DFT results

## tetragonal Sn2Ga2In (I4/mmm)
r2SCAN results
real dielectric function ε1(633 nm): -15
imaginary part of the dielectric function at 633 nm: 46